Computed values

[PBEsol on r2SCAN geometries] Nb2N in No. 162, Mo diffusion via vacancies, substitutional on the Nb site, paired with a Nb vacancy, chemical potentials limited by the elemental phases or spontaneous vacancy formation, competing compounds neglected (remark: the same calculation in r2SCAN missed its lab check; a lower path may be missing; diffusion in real samples may be far faster): Nb-rich activation energy for diffusion via equilibrium vacancies = 6.37 eV, N-rich activation energy for diffusion via equilibrium vacancies = 4.76 eV
[DFT-r2SCAN] AlNi in No. 221, Mn diffusion via vacancies, substitutional on the Al site, paired with an Al vacancy, chemical potentials limited by the elemental phases or spontaneous vacancy formation, competing compounds neglected (remark: this method missed its lab check; diffusion in real samples may be far faster): Ni-rich activation energy for diffusion via equilibrium vacancies = 3.09 eV, Al-rich activation energy for diffusion via equilibrium vacancies = 4.15 eV
[PBEsol on r2SCAN geometries] TaN in No. 187, Al diffusion via vacancies, substitutional on the N site, paired with a N vacancy, chemical potentials limited by the elemental phases or spontaneous vacancy formation, competing compounds neglected (remark: the same calculation in r2SCAN missed its lab check; may not be converged with the cell's size; an upper bound; diffusion in real samples may be far faster): Ta-rich activation energy for diffusion via equilibrium vacancies = 5.34 eV, N-rich activation energy for diffusion via equilibrium vacancies = 8.01 eV
[optB86b-vdW on r2SCAN geometries] TiB2 in P6/mmm, Mo migration by the vacancy mechanism, on Ti's site, paired with a vacancy of Ti, rich limits set by the pure elements or spontaneous vacancies, ignoring other compounds (remark: the same calculation in r2SCAN missed its lab check; may not be converged with the cell's size; diffusion in real samples may be far faster): Ti-rich activation energy for diffusion via equilibrium vacancies = 11.95 eV, B-rich activation energy for diffusion via equilibrium vacancies = 8.66 eV
[PBEsol on r2SCAN geometries] WC in P-6m2, Mo migration by the vacancy mechanism, on W's site, paired with a vacancy of W, rich limits set by the pure elements or spontaneous vacancies, ignoring other compounds (remark: the same calculation in r2SCAN missed its lab check; diffusion in real samples may be far faster): W-rich activation energy for diffusion via equilibrium vacancies = 10.75 eV, C-rich activation energy for diffusion via equilibrium vacancies = 10.26 eV
[RPBE on r2SCAN geometries] AlTiN2 in No. 141, Sn diffusion via vacancies, ordered compound, not a random alloy, X_N–V_N pair (X = migrating atom) (remark: the same calculation in r2SCAN missed its lab check; diffusion in real samples may be far faster): diffusion activation energy at the equilibrium vacancy concentration, N2 reference = 4.97 eV
[DFT-r2SCAN] TiSi2 in No. 70, Zn diffusion via vacancies, Si-substitutional, in a pair with V_Si, axes chosen so that c > b > a, rich limits at Δμ_i = 0 or zero vacancy formation energy, whichever is reached first, without other compounds (remark: this method missed its lab check; diffusion in real samples may be far faster): Ti-rich activation energy for diffusion via equilibrium vacancies = 2.33 eV, Si-rich activation energy for diffusion via equilibrium vacancies = 3.12 eV
[DFT-r2SCAN] NbN in No. 187, Si diffusion via vacancies, substitutional on the Nb site, paired with a Nb vacancy, chemical potentials limited by the elemental phases or spontaneous vacancy formation, competing compounds neglected (remark: this method missed its lab check; diffusion in real samples may be far faster): Nb-rich activation energy for diffusion via equilibrium vacancies = 5.64 eV, N-rich activation energy for diffusion via equilibrium vacancies = 2.99 eV
[RPBE on r2SCAN geometries] Al3Sc in Pm-3m, Cu migration by the vacancy mechanism, on Al's site, paired with a vacancy of Al, rich limits set by the pure elements or spontaneous vacancies, ignoring other compounds (remark: the same calculation in r2SCAN missed its lab check; diffusion in real samples may be far faster): Al-rich activation energy for diffusion via equilibrium vacancies = 2.42 eV, Sc-rich activation energy for diffusion via equilibrium vacancies = 1.83 eV
[DFT-r2SCAN] AlTa2C in No. 194, Al vacancy diffusion, native-atom diffusion, not impurity diffusion (remark: this method missed its lab check; diffusion in real samples may be far faster): E_a for diffusion, equilibrium c_v, vs. bulk Al = 3.60 eV
[PBEsol on r2SCAN geometries] Nb4N3 in No. 139, W diffusion via vacancies, substitutional on the Nb site, paired with a Nb vacancy, chemical potentials limited by the elemental phases or spontaneous vacancy formation, competing compounds neglected (remark: the same calculation in r2SCAN missed its lab check; diffusion in real samples may be far faster): Nb-rich activation energy for diffusion via equilibrium vacancies = 5.84 eV, N-rich activation energy for diffusion via equilibrium vacancies = 3.80 eV
[RPBE on r2SCAN geometries] Al2Cu in No. 140, Mn diffusion via vacancies, substitutional on the Al site, paired with an Al vacancy, chemical potentials limited by the elemental phases or spontaneous vacancy formation, competing compounds neglected (remark: the same calculation in r2SCAN missed its lab check; an upper bound; diffusion in real samples may be far faster): Cu-rich activation energy for diffusion via equilibrium vacancies = 1.62 eV, Al-rich activation energy for diffusion via equilibrium vacancies = 1.85 eV